Computed values

| Compound | Symmetry | Theory | Bulk modulus K [GPa] |
|---|---|---|---|
| monoclinic MoV2N (molybdenum vanadium nitride) | #12 | PET-OMat-S (machine-learned potential) | 235 |
| rhombohedral Y2PdTe (yttrium palladium telluride) | #160 | PBEsol | 69 |